DFT results

zincite (zinc oxide), Ag incorporated on the Zn sublattice complexed with a missing Zn atom, total magnetic moment 1 μB for q = -2 and 0 μB for q = -3
functional: HISS + one-dimensional multiphonon theory with HSE06 coupling
remark: the pair isn't bound at some charges; an unsure charge correction; from an extrapolated curve; other routes probably dominate; depends on where the coupling is taken; such values missed their lab check badly, and real capture can be far faster
σp(T = 300 K) for direct multiphonon capture of a hole at a defect of charge -3: 3.3e-21 cm²

the reaction Ru(CO)2* → Ru(CO)* + CO* on Ru/Si-terminated CsCl-type RuSi(110) precovered with 8.2 SiCl per nm², 0.97 nm² cell
functional: harmonic transition-state theory on r2SCAN+rVV10//rev-vdW-DF2
remark: the same calculation in rev-vdW-DF2 missed its lab check on clean surfaces' barriers; the layer rearranges into a higher form than its reference, and a lower one may exist; the layer rearranges into a lower form than its reference; the layer has a lower arrangement that the search missed; the barrier may be too high, as the path starts above the reactants' lowest state; the surface itself rearranges; the search may have missed a lower arrangement of the layer; the layer is metastable; no saddle was found on the path
300 °C reverse rate constant per site at unit coverages, log10(k/s⁻¹): -19.7

B substituting for Si at the Σ3 (112)[1-10] symmetric tilt grain boundary in diamond-cubic Si, most stable site, charge 0, one solute atom per 1.45 nm²
functional: DFT-r2SCAN
remark: a carrier is delocalized, so it depends on the cell's size
r_min(B–Si) measured from the solute: 2.01 angstrom
Bader charge of solute B: -1.86 e
atomic volume of the B solute (Voronoi): 13.9 Å3

TaN(10-11) surface reaction Ta(CH3O)2(NH2)* → Ta(CH3O)2(NH)* + H* (ε phase, N-terminated slab)
functional: optB88-vdW//rev-vdW-DF2
remark: the same calculation in rev-vdW-DF2 missed its lab check; the barrier may be too low, as DFT didn't follow the whole path
forward barrier Ea,fwd, referenced to the adsorbed reactant: 0.64 eV